When Cs2MnFe(CN)6 [Fm-3m] is calculated with r²SCAN, the Mn local moment is 4.22 μB and the Fe local moment is 0.06 μB. When La5Zn2Sn5 [C2/m, No. 12] is calculated with r²SCAN, the ratio of absorption cross-section to particle volume for a small sphere suspended in water at wavelengths of 400 to 700 nm is 15 μm²/μm³ and the ratio of absorption cross-section to particle volume for a small sphere suspended in water at wavelengths of 700 to 1350 nm is 5.5 μm²/μm³.